GGA-PBEsol predicts that the band of the antisymmetric Si-O stretch of O bonded to two Si (one mode per cell) at the reacting site after the step O-H* + SiMe2(NMe2)2 → O-SiMe(NMe2)2* + CH4 on α-cristobalite SiO2(101) with 4.9 single silanols per nm² (1.6 nm² cell) (remark: not checked against measurements; the product may have lower forms; rough, from few k-points) has an absolute IR intensity A per cell (E ∥ surface, both directions summed) of 140 km/mol.